First-principles data

formula  symmetry  system  functional  ΔE_sub [eV]
Y2RuNi3P4  P-4m2  Sb substituting for P (site 2 of 3), 1 in 16  r²SCAN  2.21